Si-site Ti at the symmetric tilt grain boundary with (112) boundary plane and [11̄0] tilt axis in C11b MoSi₂ (substituting for Si on the boundary plane, one solute atom per 0.82 nm²) was studied in DFT (r2SCAN) (remark: not checked against measurements; the solute relaxes over 1 Å off that site), where its segregation energy E_seg (zero: solute substituting in bulk MoSi₂, negative: bound) equals -1.28 eV.
Cl substituting for Si at the coincidence interface of tetragonal MoSi2(110) with Si-terminated 3C-SiC(111) (substituting for Si 1.1 Å from the interface plane, one solute atom per 0.71 nm², matched at 4:9 surface cells, rotated by 0.1°, SiC strained by -2% and -2.3%) was studied in DFT (r2SCAN) (remark: not checked against measurements; an idealized interface, with no sites tried inside the SiC), where its segregation energy E_seg (zero: solute substituting in bulk MoSi₂, negative: bound) equals -3.24 eV.
Mo substituting for Si at the coincidence interface of tetragonal MoSi2(110) with TiN(001) (one antisite atom per 1.06 nm², matched at 6:12 surface cells, rotated by 1.7°, TiN strained by 2.7% and -3.8%) was studied in RPBE (remark: not checked against measurements; an idealized interface, with no sites tried inside the TiN), where its segregation energy at the most stable site, relative to a substitutional site in bulk MoSi₂ (negative = favorable segregation) equals -3.93 eV.
Within DFT (PBEsol), S substituting for Mo at the coincidence interface of tetragonal MoSi2(110) with N-terminated wurtzite AlN(000-1) (one solute atom per 0.71 nm², matched at 4:9 surface cells, rotated by 0.1°, AlN strained by -2.8% and -3.1%) (remark: not checked against measurements; an idealized interface, with no sites tried inside the AlN; the solute relaxes over 1 Å off that site) is found to have a segregation energy at the most stable site, relative to a substitutional site in bulk MoSi₂ (negative = favorable segregation) of -3.47 eV.